First-principles data

formula; symmetry; case; method; remark; surface energy [J/m²]
(100) CaTi2Ga4 surface; I4/mmm; 6.8 Å thick; HSE06; doubtful: it includes the strain energy of another functional's geometry; 1.49
(10-10) Y2CuAl3 surface; P6_3/mmc; 14.3 Å thick; HSE06; doubtful: it includes the strain energy of another functional's geometry; 1.32
(100) LaY4As5 surface; C2/m; 11.9 Å thick; r²SCAN; -; 1.70
SnSi3C2Ge2; Fmm2; (110) surface, 12.3 Å film; HSE06; doubtful: it includes the strain energy of another functional's geometry; 0.77
(001) MnNi3Ga surface; C2/c; 8.2 Å thick; GGA-PBEsol; -; 1.95
NaNpCO5; Pmn21; (100) surface, 4.9 Å film; LDA+U; doubtful: it includes the strain energy of another functional's geometry; 0.96
(11-20) RbMgCrBr6 surface; P312; 13.3 Å thick; r²SCAN+rVV10; doubtful: it includes the strain energy of another functional's geometry; 0.30
(100) Ni3Si surface; I4/mmm; 5.2 Å thick; HSE03; doubtful: it includes the strain energy of another functional's geometry; 2.19
(10-10) SnAs surface; P6_3/mmc; 13.7 Å thick; HISS; doubtful: it includes the strain energy of another functional's geometry; 0.53
(110) HgZn2S3 surface; Cmc2_1; 7.6 Å thick; HSE06; -; 0.30
Ti2NbRh3; P4/mmm; (110) surface, 4.1 Å film; HSE06; doubtful: it includes the strain energy of another functional's geometry; 2.13
(11-20) HfTi3Bi2P2 surface; P3m1; 9.2 Å thick; MACE-MPA-0 (machine-learned potential); -; 1.35
(110) YHf4Co5 surface; P4/mmm; 8.9 Å thick; r²SCAN; -; 2.04
(10-10) Sc4AgIn2Ga surface; R-3m; 4.2 Å thick; GGA-PBEsol; -; 1.34
(11-20) InGa2N2As surface; P3m1; 7.1 Å thick; SevenNet-l3i5 (machine-learned potential); -; 0.48
(110) MnIr4 surface; I4/m; 12.7 Å thick; r²SCAN; not the ground state; 3.22